Computed values

When CoRhTa [P63/mmc, #194] is calculated with DFT (PBEsol), the lowest ω_opt(Γ) (< 0 if imaginary) is 74.48 cm⁻¹.
We ran r2SCAN+D3(BJ)-ATM on TiCs2IBr4Cl [I4mm, #107] and found that its hole effective mass mh* harmonically averaged over directions is 0.837 m_e, its maximum zone-centre vibrational frequency of the computational cell is 314.9 cm⁻¹ and its mixing energy relative to Cs2TiBr4Cl2 and Cs2TiI2Br4 in the I4/mmm structure is 5.767 meV per atom.
When Ba2SbH [P4/nmm, #129] is calculated with DFT (r2SCAN), the V/N is 32.3 Å³ per atom.
When AuNiIrBa [R3m, #160] (fixed BaIrNiCu cell) is calculated with DFT (LDA), the density of electronic states g(E) within roughly 0.2 eV on either side of the Fermi level is 0.640 states/eV per atom and the mean Fermi velocity ⟨vF⟩ is 2.930 10⁵ m/s.
We ran AM05 on HfGe [Cmcm, #63] (remark: doubtful) and found that its mean Fermi velocity ⟨vF⟩ is 4.816 10⁵ m/s.
When Pt7CoGe2 [Cm, #8] is calculated with DFT (r2SCAN), the spin polarization ratio near the Fermi energy is -8.56 % and the maximum local spin moment is 2.126 μ_B.
When Zn3HgS3Te [R3m, #160] is calculated with Stillinger-Weber (force field) (remark: without LO-TO splitting), the highest phonon wavenumber at q = 0 (without LO–TO splitting) is 452 cm⁻¹.
When Si3P4 [P31c, #159] is calculated with DFT (PBEsol), the formation energy from the elements is -0.02 eV atom⁻¹.
We ran DFT (r2SCAN) on ordered Sr0.25Ca0.75O [Pm-3m, #221] ((001) plane strained biaxially by +2%) and found that its V/N is 15.2 Å³ per atom.
When Mn3HgSTe3 [Amm2, #38] is calculated with hybrid DFT (HSE06) (remark: not the ground state), the net spin moment is 1.88 μB/atom.
We ran HSEsol+SOC on Ni3W4 [P6/mmm, #191] and found that its calculated energy band gap is 0.00 eV.
We ran DFT (r2SCAN) on PdAg3 [Pm-3m, #221] (fixed Ag3Cu cell) (remark: without LO-TO splitting) and found that its highest phonon wavenumber at q = 0 (without LO–TO splitting) is 200 cm⁻¹.
We ran DFT (PBEsol) on AgAuBaGe2 [I-4m2, #119] and found that its calculated energy band gap is 0.00 eV.
When PtRbO6I [P312, #149] is calculated with r2SCAN+D3(BJ)-ATM, the formation energy from the elements is -0.84 eV atom⁻¹.
We ran MS0 on LiK2OCl [P4/mmm, #123] (remark: doubtful) and found that its hole effective mass mh* harmonically averaged over directions is 2.157 m_e.
We ran DFT (PBEsol) on Cs3SO4H [P-43m, #215] and found that its formation energy from the elements is -1.54 eV atom⁻¹.